crystal & symmetry & theory & minimum Al-Nb distance [Å] & d$_{min}$(Nb-Nb) [Å] \\
\hline
A15 triniobium aluminide & Pm$\bar{3}$n & rev-vdW-DF2 & 2.892 & 2.587 \\